## α-cristobalite SiO2(101) with 4.9 single silanols per nm², band of the antisymmetric N-C stretch of CH2 bonded to C and N (mixed with the skeletal bend at CH2 bonded to two C; one mode per cell) at the reacting site after the step O-H* + SiMe3(NC4H8) → O-SiMe2(NC4H8)* + CH4, 1.6 nm² cell
r2SCAN+rVV10 results
remark: the product may have lower forms
average length of the stretching bonds: 1.480 angstrom
interatomic force constant along the bond axis, from the Cartesian Hessian: 15.6 eV/Å²
participation of the named motion in the band: 47 %